Mn5Ni (Amm2) by DFT-r2SCAN → bulk modulus 95 GPa
tetragonal Ca2 S1 Se1 (#115) by r²SCAN+rVV10 → bulk modulus 39 GPa
Sc5Sb2 (C2/c) by r²SCAN+rVV10 → bulk modulus 69 GPa
Hf2Zr2Co2In5 (P2/m) by DFT-r2SCAN → bulk modulus 102 GPa
GdNiZn (Pnma) by DFT-r2SCAN → bulk modulus 90 GPa
tetragonal Co3 P1 (#82) by DFT-r2SCAN → bulk modulus 213 GPa
monoclinic Co2 Fe8 Ga1 (#12) by DFT-r2SCAN → bulk modulus 179 GPa
monoclinic C2 O12 P2 Sn4 (#14) by DFT-r2SCAN → bulk modulus 19 GPa